Simulation summary

compound & space group & system & theory & result \\
\hline
monoclinic TiSnS$_{4}$ & P2/m & 2D sheet, 1 monolayer & rev-vdW-DF2 & work function Φ 6.43 eV \\
orthorhombic ordered W$_{0.25}$Mo$_{0.75}$Se$_{2}$ & Pmm2 & - & HSE06 & calculated largest gap near E$_{F}$ 1.389 eV; calculated HOMO-LUMO gap 1.389 eV \\
monoclinic TiPdSi$_{2}$ & P2$_{1}$/m & (010)-oriented surface, film thickness 7.1 Å & PBE & work function Φ 4.49 eV \\
tetragonal VMnC & I-4m2 & - & PBEsol & unit-cell parameter a 3.922 Å; lattice constant c 7.722 Å; crystallographic density D$_{x}$ 6.591 g/cm3; average nearest-neighbor distance 1.907 Å; minimum atomic pair distance r$_{min}$ 1.871 Å \\